{"formula": "tetragonal AgCu₂PSe₄ (110) surface", "sg": "I4̄2m, no. 121", "case": "top layer AgPSe₂, then Se, from the bulk band edges", "xc": "r2SCAN meta-GGA", "electron affinity (EA) [eV]": 5.14}